DFT results

| Formula | System | Theory | Remark | Screening function χ at an internuclear separation of 0.25 Å | Screening function χ at an internuclear separation of 0.3 Å | Screening function χ at an internuclear separation of 0.35 Å | Screening function χ at an internuclear separation of 0.4 Å | Screening function χ at an internuclear separation of 0.45 Å | Screening function χ at an internuclear separation of 0.5 Å |
|---|---|---|---|---|---|---|---|---|---|
| isolated system of one neutral cobalt atom and one neutral zirconium atom | interaction energy as a fraction of the bare internuclear repulsion, lowest state identified | scalar-relativistic r2SCAN | not checked against measurements | 0.176 | 0.138 | 0.107 | 0.0851 | 0.0685 | 0.0555 |